Simulation summary

With r2SCAN+D3(BJ)-ATM, we obtain for MgB2SeS3 (Cm, monoclinic) (remark: doubtful: it includes the strain energy of another functional's geometry) an energy of mixing ΔE_mix (reference states: MgB2S4 and MgB2Se4, both in space group I4/m) of 3.228 meV per atom.